formula & space group & system & lab value & theory & result \\
\hline
monoclinic As4 Ga1 In1 Mn3 & P2$_1$/m & - & - & r2SCAN+rVV10 & mass density 6.17 g/cc; formation energy with respect to competing phases 85 meV atom⁻¹; cohesive energy 3.47 eV per atom; Fermi-level density of states 0.38 per eV per atom \\
2H-molybdenum diselenide & - & - & density 6.9 g/cm³ (2H), cohesive energy 4.55 eV per atom (heats of formation) & r2SCAN+rVV10 & mass density 6.81 g/cc; formation energy with respect to competing phases -236 meV atom⁻¹; cohesive energy 4.56 eV per atom \\
hexagonal Mo$_3$C$_2$H & P$\bar{6}$m2 & - & - & DFT-r2SCAN & mass density 8.81 g/cc; Fermi-level density of states 0.45 per eV per atom \\
tetragonal As1 Sn1 Sr1 & P4/nmm & - & - & DFT-r2SCAN & mass density 5.14 g/cc; cohesive energy 3.53 eV per atom; Fermi-level density of states 0.294 per eV per atom \\
monoclinic Bi1 Co1 O6 Sb1 Sr1 & Pc & - & - & r2SCAN+U & mass density 7.37 g/cc; formation energy with respect to competing phases 21 meV atom⁻¹ \\
orthorhombic La3 Si5 Y2 & Cmcm & - & - & DFT-r2SCAN & mass density 5.01 g/cc; formation energy with respect to competing phases 17 meV atom⁻¹; cohesive energy 5.17 eV per atom; Fermi-level density of states 0.68 per eV per atom \\
Cr4NbW2O14 & P42nm & - & - & r2SCAN+U & mass density 6.64 g/cc; formation energy with respect to competing phases 5 meV atom⁻¹ \\
monoclinic Ba1 C1 Ni1 & P2$_1$/m & - & - & DFT-r2SCAN & mass density 4.77 g/cc; formation energy with respect to competing phases 106 meV atom⁻¹; cohesive energy 4.78 eV per atom; Fermi-level density of states 0.47 per eV per atom \\
triclinic Ag1 Si1 Te2 & P$\bar{1}$ & - & - & r2SCAN+rVV10 & mass density 5.21 g/cc; formation energy with respect to competing phases 30 meV atom⁻¹; cohesive energy 3.31 eV per atom \\
orthorhombic Mn1 O3 Sr2 & Immm & - & - & DFT-r2SCAN & mass density 5.23 g/cc; formation energy with respect to competing phases -4 meV atom⁻¹; cohesive energy 5.22 eV per atom; Fermi-level density of states 0.10 per eV per atom \\
tetragonal Cu2 Ni1 Pd3 & P4/mmm & - & - & DFT-r2SCAN & mass density 10.64 g/cc; formation energy with respect to competing phases 19 meV atom⁻¹; cohesive energy 4.19 eV per atom; Fermi-level density of states 0.58 per eV per atom \\
tetragonal Hf1 O6 W2 & P4$_2$/mnm & - & - & DFT-r2SCAN & mass density 10.19 g/cc; formation energy with respect to competing phases 171 meV atom⁻¹; cohesive energy 6.87 eV per atom; Fermi-level density of states 0.25 per eV per atom \\
W5AuBi & P3m1 & - & - & DFT-r2SCAN & mass density 16.78 g/cc; formation energy with respect to competing phases 43 meV atom⁻¹; cohesive energy 6.47 eV per atom; Fermi-level density of states 0.42 per eV per atom \\
BaAl2Si2O8 & P-3 & - & BaAl2Si2O8 (celsian, C2/c): density 3.42 g/cm³ (calculated from lattice constants, X-ray) & r2SCAN+rVV10 & mass density 3.31 g/cc; formation energy with respect to competing phases 7 meV atom⁻¹; cohesive energy 6.54 eV per atom \\
Ba4FeNbO8 & P21/c & - & - & r2SCAN+U & mass density 5.81 g/cc; formation energy with respect to competing phases -17 meV atom⁻¹ \\
monoclinic Al3 Se6 Y1 & C2/c & - & - & r2SCAN+rVV10 & mass density 4.21 g/cc; formation energy with respect to competing phases 39 meV atom⁻¹; cohesive energy 4.43 eV per atom \\
monoclinic O6 Ti2 W1 & P2/m & - & - & r2SCAN+U & mass density 6.39 g/cc; formation energy with respect to competing phases 15 meV atom⁻¹ \\
triclinic O6 Si1 Ti2 & P$\bar{1}$ & - & - & DFT-r2SCAN & mass density 3.73 g/cc; formation energy with respect to competing phases 80 meV atom⁻¹; cohesive energy 6.60 eV per atom \\
orthorhombic titanium monosilicide & Pnma & non-spin-polarized & TiSi (orthorhombic, Pnma): density 4.32 g/cm³ (theoretical density) & DFT-r2SCAN & mass density 4.28 g/cc; cohesive energy 5.31 eV per atom; Fermi-level density of states 0.536 per eV per atom \\
monoclinic Mn1 Sb2 Se5 & P2$_1$/m & - & - & HSE06+D3 & mass density 5.75 g/cc \\
trigonal C1 In8 & P$\bar{3}$m1 & - & - & DFT-r2SCAN & mass density 6.97 g/cc; cohesive energy 2.81 eV per atom; Fermi-level density of states 0.37 per eV per atom \\
tetragonal O2 Sc2 Sr1 & I4/mmm & - & - & DFT-r2SCAN & mass density 3.41 g/cc; formation energy with respect to competing phases 101 meV atom⁻¹; cohesive energy 5.58 eV per atom; Fermi-level density of states 0.46 per eV per atom \\
trigonal Ni2 Sb2 Te5 & P3 & - & - & r2SCAN+rVV10 & mass density 6.81 g/cc; formation energy with respect to competing phases 52 meV atom⁻¹; cohesive energy 3.26 eV per atom; Fermi-level density of states 0.37 per eV per atom \\
monoclinic Nb2 O5 Sn1 & P2/c & - & - & r2SCAN+rVV10 & mass density 5.76 g/cc; formation energy with respect to competing phases 66 meV atom⁻¹; cohesive energy 6.41 eV per atom; Fermi-level density of states 0.21 per eV per atom \\